First-principles data

aqueous Si(OH)2F-OSi(OH)3, before any attack on the bond shown by the dash by B3LYP-D4/C-PCM => r(Si–O_leaving) 1.609 Å
otherwise H-passivated (110) surface of Si, band of the antisymmetric Si-H stretch of SiH3 bonded to Si (one mode per cell) at the reacting site after the step Si2H6(g) → Si2H5* + H* (at two bonded surface atoms (bare Ge and bare Ge)), A_cell = 1.3 nm² by DFT-PBEsol (remark: not checked against measurements; the product may have lower forms; rough, from few k-points) => infrared intensity per cell, sum of the two in-plane polarizations 86 km/mol
the reaction cyclo[C(CHCH2)CHCHCHCHCH]* → cyclo[C(CHCH)CHCHCHCHCH]* + H* on Mo(321) by harmonic transition-state theory on r2SCAN+rVV10//rev-vdW-DF2 (remark: the same calculation in rev-vdW-DF2 missed its lab check on barriers) => decadic logarithm of the forward rate coefficient in s⁻¹ at 200 °C 5.8, decadic logarithm of the forward rate coefficient in s⁻¹ at 300 °C 7.2, decadic logarithm of the forward rate coefficient in s⁻¹ at 400 °C 8.1, log10 of the reverse reaction rate per site in s⁻¹ at unit coverages and 300 °C 2.8, log10 of the reactive sticking coefficient at 300 °C 0.0
wurtzite-type CoO(0001) surface with a bridging OH coverage of 5.7 nm⁻² (model of the native oxide of Co), reaction MoCl5 → MoCl4* + Cl*, slab cell with a surface area of 1.40 nm² by optB88-vdW//r2SCAN+rVV10 (remark: r2SCAN+rVV10 missed its lab check on barriers; a higher saddle may lie on the way; a lower path may exist; includes a rearrangement of the surface; other bonds change too; this method nearly closes the oxide's gap) => activation energy from the adsorbed state 0.34 eV
gas-phase reaction BHF2 → BF2 + H by RPBE//PBE0-D3(BJ) (remark: not checked against measurements) => reaction enthalpy ΔrH at T = 298 K 421.1 kJ mol⁻¹
amorphous SiO2 of ordinary density, built by bond switching, one Ne atom, at one cell's lowest site, centred 3.09 Å from the nearest atom of the undisturbed glass, closest contact Ne to O 3.09 Å by rev-vdW-DF2 on r2SCAN+rVV10 geometries (remark: not checked against measurements; the glass is a bond-switching model) => solution energy (relative to the free gas, negative if bound) -0.11 eV
an O vacancy in amorphous InGaZnO4 of low density (5.24 g/cm³), 168-atom sample no. 3 by HSE06 + transition-state theory with r2SCAN prefactors (remark: a learned potential made the glass; not checked against measurements; corrected for the glass's own relaxation) => activation energy Ea for diffusion of the defect with charge +2 between 100 and 400 °C 1.85 eV, log10 of the diffusion pre-exponential factor D0 in cm²/s, charge state +2, 100 to 400 °C 0.9
hydroxylated m-HfO2(-111) slab with 2.3 singly coordinated and 2.3 bridge-bonded OH groups per nm² of surface, Si atom (in C3H9Si; bonded to 3 C, and to O of the surface) of reacted SiMe3(OMe) (split into C3H9Si (on O) and CH3O (on Hf)), surface coverage 0.76 nm⁻² by r2SCAN ΔSCF on r2SCAN+rVV10 geometries (remark: not checked against measurements; other products may be lower) => core-level Si 2p3/2 binding-energy shift (relative to Si bonded to O and 3 C in gaseous SiMe3(OMe)) -0.11 eV, initial-state part of the Si 2p3/2 shift (relative to Si bonded to O and 3 C in gaseous SiMe3(OMe)) 0.83 eV, final-state (screening) part of the Si 2p3/2 shift (relative to Si bonded to O and 3 C in gaseous SiMe3(OMe)) -0.94 eV
C–Hf pair (neutral atoms, isolated), energetically most favorable electronic state identified by scalar-relativistic r2SCAN => energy separation of the two lowest-lying electronic configurations found at an internuclear distance of 1.1 Å 0.03 eV, energy separation of the two lowest-lying electronic configurations found at an internuclear distance of 1.2 Å 0.02 eV
gas-phase reaction Al(hfac)Cl2 → Al(CF3)Cl2 + CF3C(O)CHCO, hfac: hexafluoroacetylacetonate by r2SCAN-D4//PBE0-D3(BJ) (remark: not checked against measurements) => reaction enthalpy ΔrH at T = 298 K 356.2 kJ mol⁻¹
amorphous oxide with a metal composition of In:Ga:Zn = 2:1:1, Ga atom (bonded to 5 O at 1.87 to 2.03 Å), quenched structure 4, no defects by HSE06 on r2SCAN geometries (remark: such values missed their lab check; a learned potential made the glass) => ⁷¹Ga quadrupolar coupling constant C_Q -6.3 MHz
W [Im-3m], Zn migration by the vacancy mechanism, path: the lowest for long-range travel, on W's site, paired with a vacancy of W by DFT-PBEsol (remark: this method missed its lab check) => Em(ΔV/V0 = -1.5%, hydrostatic strain) 1.906 eV, Em(ΔV/V0 = +1.5%, hydrostatic strain) 1.854 eV, lowest migration barrier over all orientations under -2% biaxial strain in the (110) plane 1.812 eV, lowest migration barrier over all orientations under +2% biaxial strain in the (110) plane 1.768 eV, Em under [100] uniaxial stress at -1% strain (most favourable orientation) 1.876 eV, Em under [100] uniaxial stress at +1% strain (most favourable orientation) 1.864 eV
interstitial H in amorphous Ga-Zn-O with an Ga/Zn atomic ratio of 5/1, simulation cell of 174 atoms, sample ID 7, Fermi level at the conduction band bottom, energies vs. ½H2 by DFT-HSE06 (remark: a learned potential made the glass; not checked against measurements; includes a lasting rearrangement of the glass) => lowest formation energy over all sites for a hydroxyl next to two trapped electrons at charge -1 0.08 eV
gaseous Si(O)MeCl, name: chloro(methyl)oxosilicon by ωB97M-V//ωB97X-D3(BJ) => Si 3p contribution to the orbital occupied by the extra electron at the optimized anion geometry 32 %, Si 3s contribution to the orbital occupied by the extra electron at the optimized anion geometry 20 %, O 2p contribution to the orbital occupied by the extra electron at the optimized anion geometry 19 %, Cl 3p contribution to the orbital occupied by the extra electron at the optimized anion geometry 7 %, C 2p contribution to the orbital occupied by the extra electron at the optimized anion geometry 5 %, portion of the geometry-optimised anion's extra-electron orbital falling outside the shells occupied in the free atoms 10 %
the reaction Al(N(CH3)3)* → Al* + N(CH3)3* on Al-terminated RuAl(100) by harmonic transition-state theory on optB88-vdW//rev-vdW-DF2 (remark: the same calculation in rev-vdW-DF2 missed its lab check on barriers; a lower minimum than the products' lies just after the saddle; only an estimate, as no saddle converged) => log10 of the reverse reaction rate per site in s⁻¹ at unit coverages and 300 °C 8.0
the reaction C2* → 2 C* on Ru(10-11) by RPBE//rev-vdW-DF2 (remark: not checked against measurements) => ΔE of reaction with adsorbates at infinite separation -1.48 eV
the gas-phase reaction AlCl3(NMe3) → AlCl3 + NMe3 by a collision-limit estimate on r2SCAN-D4//PBE0-D3(BJ) (remark: not checked against measurements) => upper-limit estimate of log10(k∞ / s⁻¹) at T = 200 °C -0.9, upper-limit estimate of log10(k∞ / s⁻¹) at T = 300 °C 2.6, upper-limit estimate of log10(k∞ / s⁻¹) at T = 400 °C 4.9
gaseous Ru(dmae), name: (2-dimethylaminoethoxo)ruthenium by binary-encounter-Bethe (BEB) theory on Hartree-Fock orbitals with an ωB97M-V threshold (remark: not checked against measurements; Hartree-Fock's electronic state may differ from DFT's; a ground state's spin is unsure) => kiz (Maxwellian, Te = 2 eV) 1.5e-15 m³/s, kiz (Maxwellian, Te = 3 eV) 7.8e-15 m³/s, kiz (Maxwellian, Te = 5 eV) 3.7e-14 m³/s, kiz (Maxwellian, Te = 10 eV) 1.6e-13 m³/s
gas-phase dissociative ionization e⁻ + PMe2(NHMe) → PMe(NHMe) + CH3⁺ + 2 e⁻ by B2GP-PLYP-D3(BJ)//ωB97X-D3(BJ) (remark: not checked against measurements) => 0 K thermochemical limit for the reaction 12.61 eV
SiH4 adsorbed on GaN(0001), with NH2 on three in four of the top Ga atoms and NH3 on the rest, coverage 0.95 per nm², intact by ωB97M-V//r2SCAN+rVV10 (remark: not checked against measurements; the slab has an unscreened polarization field) => ΔE_ads (negative means binding) -0.25 eV
protonolysis reaction TaBr5(g) + HI(g) → TaBr4I(g) + HBr(g) by CCSD(T)//ωB97X-D3(BJ) (remark: the same calculation in ωB97M-V missed its lab check on activation energies; its basis overbinds saddles with such heavy atoms, so the barrier is probably too low) => ΔH‡ (298 K, singlet path, vs. separated reactants) 13.1 kJ mol⁻¹
tetragonal Ti2CN [I41/amd, no. 141], Mo diffusing interstitially, ordered alloy by DFT-r2SCAN => QB(Mo, TS) from Bader charge analysis 0.88 e, magnetic moment of Mo at the transition state 0.0 Bohr magnetons, V_rel (saddle point) 26.8 Å^3, closest Mo-N contact in the saddle-point configuration 1.85 Å, closest Mo-C contact in the saddle-point configuration 2.03 Å, closest Mo-Ti contact in the saddle-point configuration 2.18 Å
P–Pt pair (neutral atoms, isolated), energetically most favorable electronic state identified by scalar-relativistic r2SCAN => energy separation of the two lowest-lying electronic configurations found at an internuclear distance of 1.2 Å 0.38 eV, energy separation of the two lowest-lying electronic configurations found at an internuclear distance of 1.3 Å 0.89 eV, energy separation of the two lowest-lying electronic configurations found at an internuclear distance of 2 Å 0.85 eV
zinc-blende aluminium antimonide, substitutional Co impurity at the Al site by DFT-HSE06 (remark: spin-orbit coupling matters here, and is left out; may be too deep; less sure for a partly filled d or f shell; this method missed its lab check) => acceptor level (0/-1) above Ev 0.19 eV, acceptor level (0/-1) below Ec 1.56 eV
reaction Mo((CH3)3CN)2* → Mo((CH3)3CN)* + (CH3)3CN* on Si-terminated Mo3Si(110) by optB88-vdW//rev-vdW-DF2 (remark: this method puts whole depositions too far uphill) => ΔE of reaction with adsorbates at infinite separation 0.34 eV
germanium (100)-(2×1) surface, dimer dangling bonds each saturated by one H, reaction Ge-H* + AlMe3 → Ge-AlMe2* + CH4 (ligand exchange on a hydrogen-ended surface), lateral cell area of 1.28 nm² by transition-state theory on HSE06-D3(BJ)//r2SCAN+rVV10 (remark: not checked against measurements) => log10(rate/s⁻¹) per free site from the gas at 1 Torr, 100 °C -2.1, log10(rate/s⁻¹) per free site from the gas at 1 Torr, 200 °C -1.5, log10(rate/s⁻¹) per free site from the gas at 1 Torr, 300 °C -1.1, log10(rate/s⁻¹) per free site from the gas at 1 Torr, 400 °C -0.9, log10(k/s⁻¹) from the adsorbed state at 100 °C 1.8, log10(k/s⁻¹) from the adsorbed state at 200 °C 4.2
the gas-phase reaction HMe-amd → CH3NC(CH3)NH + CH3, HMe-amd: N,N'-dimethylacetamidine by optB88-vdW//PBE0-D3(BJ) (remark: not checked against measurements) => reaction enthalpy ΔrH at T = 298 K 316.2 kJ mol⁻¹
hexagonal lanthanum sesquioxide, substitutional Mn impurity at the La site, N↑ − N↓ equivalent to 4 μB at q = 0 and 5 μB at q = -1 by DD-r2SCAN (remark: such values missed their lab check) => vertical photoluminescence energy for electron capture at charge 0 0.86 eV, vertical absorption energy for exciting an electron from the defect at charge -1 to the conduction band 5.31 eV
H2O/Al3Ta(110) (Al-terminated) by RPBE//rev-vdW-DF2 (remark: the same calculation in rev-vdW-DF2 missed its lab check on binding energies) => Gibbs free energy change on adsorption (harmonic) at 200 °C and 10 Pa 0.82 eV, Gibbs free energy change on adsorption (harmonic) at 300 °C and 10 Pa 1.03 eV, Gibbs free energy change on adsorption (harmonic) at 400 °C and 10 Pa 1.24 eV
amorphous In-Zn oxide (In:Zn = 1:2), interstitial H (charge 0; with a neutral H atom or a hole on O) by HSE06 on r2SCAN geometries (remark: not checked against measurements; a learned potential made the glass; such forms are almost never the stable ones; some sites aren't minima in HSE06; most sites ionize in HSE06) => rms width of the whole ESR spectrum from In, Ga and H hyperfine splittings (mean of 12 sites) 21.4 mT, lowest root-mean-square width of the overall ESR hyperfine envelope from In, Ga and H nuclei among 12 sites 13.6 mT, largest overall EPR linewidth (standard deviation) from In, Ga and H hyperfine interactions across 12 sites 33.4 mT, 1σ dispersion across 12 sites of the root-mean-square width of the complete electron paramagnetic resonance spectrum from In, Ga and H hyperfine couplings 6.5 mT
a-Si3N4 surface bearing 4.3 NH2 groups and 4.3 NH groups per nm², tricarbonyl(trimethylenemethane)ruthenium adsorbed on a full inhibitor layer of CF3COOH (bound by CF3COOH + NH2* → C2O2F3* + NH3; 3.4 per nm²), supercell area 1.16 nm², p_gas = 10 Pa by transition-state theory on ωB97M-V//r2SCAN+rVV10 (remark: not checked against measurements; one patch of a glass that a learned potential made; the slab has a lower form; with estimated vibrations) => log10 of the equilibrium site occupancy (fraction of sites) by the intact molecule at 250 °C, neglecting reactions -8.8
gaseous PO(OMe), name: methoxooxophosphorus by ωB97X-D3(BJ) => P partial atomic charge (Hirshfeld) 0.39 e, Hirshfeld net atomic charge of the lone O substituent at the central P -0.36 e, net Hirshfeld charge on the methoxide ligand -0.04 e